cubic AlF3, -1% biaxial strain in the (001) plane / GW (G0W0 from PBEsol) / computed minimum direct band gap 13.31 eV [lab value: unstrained AlF3 (R-3c): band gap = 11.0 eV (approximate value)]
tetragonal NbHfSrBaO6 [P4/nmm, no. 129] / PBE / mass per unit volume 6.997 g/cc / ⟨d_NN⟩ 2.211 angstrom / a-axis length 5.835 angstrom / c lattice constant 8.257 angstrom